Sc2MnSi [Amm2] | r²SCAN | shear modulus G 42.9 GPa | Young modulus 108 GPa | Poisson's ratio σ 0.26 | volumetric mass density 3.82 g/cm³ | modulus of hydrostatic compression 68.2 GPa | universal elastic anisotropy index 3.4
Tl3Al7S12 [P21] | r²SCAN | shear modulus G 15.2 GPa | Young modulus 38.0 GPa | Poisson's ratio σ 0.25 | volumetric mass density 3.61 g/cm³ | modulus of hydrostatic compression 25.0 GPa | universal elastic anisotropy index 0.19
Sc4Ga3Si [Pmm2] | r²SCAN | shear modulus G 57.2 GPa | Young modulus 141 GPa | Poisson's ratio σ 0.23 | volumetric mass density 4.45 g/cm³ | modulus of hydrostatic compression 88.5 GPa | universal elastic anisotropy index 0.56
Hf2WMn3 [R-3m] | r²SCAN | shear modulus G 88.3 GPa | Young modulus 226 GPa | Poisson's ratio σ 0.28 | volumetric mass density 12.6 g/cm³ | modulus of hydrostatic compression 171 GPa | universal elastic anisotropy index 0.15
V2Mo7 [P-3m1] | r²SCAN | shear modulus G 112 GPa | Young modulus 293 GPa | Poisson's ratio σ 0.31 | volumetric mass density 9.47 g/cm³ | modulus of hydrostatic compression 258 GPa | universal elastic anisotropy index 0.38
TiZn12 [I4/mmm] | r²SCAN | shear modulus G 58.3 GPa | Young modulus 147 GPa | Poisson's ratio σ 0.26 | volumetric mass density 7.41 g/cm³ | modulus of hydrostatic compression 101 GPa | universal elastic anisotropy index 0.21
Ba2SnAsP [P21/m] | r²SCAN+rVV10 | shear modulus G 12.1 GPa | Young modulus 32.6 GPa | Poisson's ratio σ 0.35 | volumetric mass density 5.12 g/cm³ | modulus of hydrostatic compression 33.8 GPa | universal elastic anisotropy index 2.8
CuV(PO4)2 [P21/m] | r²SCAN | shear modulus G 43.9 GPa | Young modulus 102 GPa | Poisson's ratio σ 0.16 | volumetric mass density 3.75 g/cm³ | modulus of hydrostatic compression 47.9 GPa | universal elastic anisotropy index 1.9
ScIr5Ga4 [P4/mmm] | r²SCAN | shear modulus G 87.7 GPa | Young modulus 233 GPa | Poisson's ratio σ 0.33 | volumetric mass density 14.8 g/cm³ | modulus of hydrostatic compression 228 GPa | universal elastic anisotropy index 0.19
BaB2S6 [Cmce] | r²SCAN | shear modulus G 16.3 GPa | Young modulus 41.9 GPa | Poisson's ratio σ 0.28 | volumetric mass density 3.01 g/cm³ | modulus of hydrostatic compression 27.0 GPa | universal elastic anisotropy index 5.8
HfNb2Te2 [I4/mmm] | r²SCAN+rVV10 | shear modulus G 38.3 GPa | Young modulus 95.9 GPa | Poisson's ratio σ 0.25 | volumetric mass density 8.96 g/cm³ | modulus of hydrostatic compression 49.6 GPa | universal elastic anisotropy index 3.2
HfNiRu2B [P4/mmm] | r²SCAN | shear modulus G 125 GPa | Young modulus 321 GPa | Poisson's ratio σ 0.28 | volumetric mass density 11.5 g/cm³ | modulus of hydrostatic compression 240 GPa | universal elastic anisotropy index 0.28
ScV(PO4)2 [C2/m] | r²SCAN+U | shear modulus G 66.8 GPa | Young modulus 167 GPa | Poisson's ratio σ 0.25 | volumetric mass density 3.51 g/cm³ | modulus of hydrostatic compression 103 GPa | universal elastic anisotropy index 0.55
Ge3MoF9 [Cc] | r²SCAN+U | shear modulus G 5.2 GPa | Young modulus 13.6 GPa | Poisson's ratio σ 0.31 | volumetric mass density 3.60 g/cm³ | modulus of hydrostatic compression 10.3 GPa | universal elastic anisotropy index 6.9
Mg2MnHfO6 [R3] | r²SCAN+U | shear modulus G 110 GPa | Young modulus 277 GPa | Poisson's ratio σ 0.26 | volumetric mass density 6.02 g/cm³ | modulus of hydrostatic compression 192 GPa | universal elastic anisotropy index 0.06
Ta2Nb5Pt [I4/mmm] | r²SCAN | shear modulus G 74.3 GPa | Young modulus 199 GPa | Poisson's ratio σ 0.34 | volumetric mass density 12.1 g/cm³ | modulus of hydrostatic compression 203 GPa | universal elastic anisotropy index 0.02
C9H14ClNO4S2 [P-1] | r²SCAN+rVV10 | shear modulus G 7.7 GPa | Young modulus 19.4 GPa | Poisson's ratio σ 0.25 | volumetric mass density 1.68 g/cm³ | modulus of hydrostatic compression 12.2 GPa | universal elastic anisotropy index 1.7
Sr2La2MgRuO8 [P-1] | r²SCAN | shear modulus G 73.3 GPa | Young modulus 186 GPa | Poisson's ratio σ 0.27 | volumetric mass density 6.11 g/cm³ | modulus of hydrostatic compression 131 GPa | universal elastic anisotropy index 0.26
Sc3FeRh4 [P4/mmm] | r²SCAN | shear modulus G 68.2 GPa | Young modulus 179 GPa | Poisson's ratio σ 0.31 | volumetric mass density 7.94 g/cm³ | modulus of hydrostatic compression 159 GPa | universal elastic anisotropy index 0.01
CrSnV3Te8 [R3m] | r²SCAN+rVV10 | shear modulus G 22.4 GPa | Young modulus 57.4 GPa | Poisson's ratio σ 0.28 | volumetric mass density 6.14 g/cm³ | modulus of hydrostatic compression 43.8 GPa | universal elastic anisotropy index 0.36
YCl2 [R3m] | r²SCAN+rVV10 | shear modulus G 16.1 GPa | Young modulus 40.4 GPa | Poisson's ratio σ 0.26 | volumetric mass density 3.48 g/cm³ | modulus of hydrostatic compression 23.1 GPa | universal elastic anisotropy index 3.1
CoUO4 [Imma] | r²SCAN+U | shear modulus G 56.7 GPa | Young modulus 146 GPa | Poisson's ratio σ 0.29 | volumetric mass density 8.10 g/cm³ | modulus of hydrostatic compression 113 GPa | universal elastic anisotropy index 2.7
Au2PdIn [P4/mmm] | r²SCAN | shear modulus G 22.0 GPa | Young modulus 62.7 GPa | Poisson's ratio σ 0.43 | volumetric mass density 14.6 g/cm³ | modulus of hydrostatic compression 142 GPa | universal elastic anisotropy index 1.2
ordered IrGa0.5Al0.5 [P4/mmm] | r²SCAN | shear modulus G 89.3 GPa | Young modulus 239 GPa | Poisson's ratio σ 0.34 | volumetric mass density 14.7 g/cm³ | modulus of hydrostatic compression 250 GPa | universal elastic anisotropy index 0.34
Mg6IrCu5 [Cmmm] | r²SCAN | shear modulus G 34.6 GPa | Young modulus 91.6 GPa | Poisson's ratio σ 0.32 | volumetric mass density 6.01 g/cm³ | modulus of hydrostatic compression 86.7 GPa | universal elastic anisotropy index 5.7
ScTiRh4Al2 [P4/mmm] | r²SCAN | shear modulus G 69.4 GPa | Young modulus 186 GPa | Poisson's ratio σ 0.34 | volumetric mass density 8.06 g/cm³ | modulus of hydrostatic compression 196 GPa | universal elastic anisotropy index 1.1
Ti2TaMo [Immm] | r²SCAN | shear modulus G 67.5 GPa | Young modulus 178 GPa | Poisson's ratio σ 0.32 | volumetric mass density 9.23 g/cm³ | modulus of hydrostatic compression 165 GPa | universal elastic anisotropy index 0.20
V3Al2C [P4132] | r²SCAN | shear modulus G 131 GPa | Young modulus 322 GPa | Poisson's ratio σ 0.23 | volumetric mass density 4.97 g/cm³ | modulus of hydrostatic compression 200 GPa | universal elastic anisotropy index 0.06
CaLa2Cr2Ti2O12 [C2] | r²SCAN+U | shear modulus G 98.2 GPa | Young modulus 251 GPa | Poisson's ratio σ 0.28 | volumetric mass density 5.30 g/cm³ | modulus of hydrostatic compression 190 GPa | universal elastic anisotropy index 0.07
Sc4Zn3Ge [R-3m] | r²SCAN | shear modulus G 46.7 GPa | Young modulus 118 GPa | Poisson's ratio σ 0.27 | volumetric mass density 5.06 g/cm³ | modulus of hydrostatic compression 84.4 GPa | universal elastic anisotropy index 1.6
SrHf4S8 [R-3m] | r²SCAN | shear modulus G 30.3 GPa | Young modulus 74.1 GPa | Poisson's ratio σ 0.22 | volumetric mass density 5.44 g/cm³ | modulus of hydrostatic compression 39.3 GPa | universal elastic anisotropy index 1.9
NdNiGa2 [Cmmm] | r²SCAN | shear modulus G 54.9 GPa | Young modulus 139 GPa | Poisson's ratio σ 0.26 | volumetric mass density 7.53 g/cm³ | modulus of hydrostatic compression 97.4 GPa | universal elastic anisotropy index 0.23